Calculated properties

crystal, case, method, result
gas-phase formation of Al(NH2NH)(CH3)2 and CH4 from Al(CH3)3 and N2H4 by protonolysis, -, ωB97X-D3(BJ), length of the newly formed Al–N bond in the first product 1.84 Å; Mayer bond order between the newly bonded Al and N atoms in the first product 1.37; q_Hirshfeld(Al) in product 1 0.52 e; H–C internuclear separation for the new bond in the second-listed product 1.10 Å; Mayer bond index for the H-C bond formed in the second product 1.00
second transition state in the aqueous cleavage of the Al-N bond of Al(OH)2(H2O)-NHAl(OH)2(H2O) (a cluster model of AlN) by H2O2 (keeping its O-O bond), "3 further explicit waters, etchant at 1 mol/L, a path on which the metal first binds the new group; at this point: 2 H transfers", B3LYP-D4/C-PCM, internuclear distance of the scissile Al–N bond to the leaving group 1.943 Å; magnitude of the imaginary vibrational frequency 350 cm⁻¹
gaseous Al(NEtMe)3, name: tris(ethylmethylamido)aluminium, ωB97X-D3(BJ), aluminum–nitrogen distance (centre to ligand) 1.780 Å; smallest nitrogen–aluminum–nitrogen angle 119 degrees; largest angle subtended at Al by two N atoms 121 degrees
transition state of the gas-phase ligand exchange Si(CH3)3(N(CH3)2) + AlH3 → SiH(CH3)3 + AlH2(N(CH3)2), along the singlet reaction coordinate, ωB97X-D3(BJ), Al-N distance (forming bond) 1.88 Å; Mayer's bond order for the nascent aluminum-nitrogen bond 0.74
reactant complex of the gas-phase ligand exchange Ti(N(CH3)2)4 + AlH3 → TiH(N(CH3)2)3 + AlH2(N(CH3)2), 2S+1 = 1, ωB97X-D3(BJ), r(Al–N) for the bond made in the reaction 1.99 Å; MBO(Al–N) for the bond formed during the reaction 0.54
intermediate of the gas-phase ligand exchange Ti(N(CH3)2)4 + AlH3 → TiH(N(CH3)2)3 + AlH2(N(CH3)2), "total spin 0, having both the existing and the new bonds", ωB97X-D3(BJ), r(Al–N) for the bond made in the reaction 1.92 Å; MBO(Al–N) for the bond formed during the reaction 0.64
gas-phase reaction Al(CH3)3 + Si(NH2)4 → Al(CH3)2(NH2) + Si(CH3)(NH2)3, second reactant: a molecular model of an amino group; surface modeled: silicon nitride, ωB97X-D3(BJ), length of the newly formed Al–N bond in the first product 1.78 Å; Mayer bond order between the newly bonded Al and N atoms in the first product 1.20; q_Hirshfeld(Al) in product 1 0.58 e; Si–C internuclear separation for the new bond in the second-listed product 1.87 Å; Mayer bond index for the Si-C bond formed in the second product 1.12; Hirshfeld partial charge q(Si) in the second product 0.45 e
intermediate of the gas-phase ligand exchange Ta((CH3)3CN)(N(CH3)2)3 + AlH3 → TaH((CH3)3CN)(N(CH3)2)2 + AlH2(N(CH3)2), "total spin 0, having both the existing and the new bonds", ωB97X-D3(BJ), r(Al–N) for the bond made in the reaction 1.94 Å; MBO(Al–N) for the bond formed during the reaction 0.65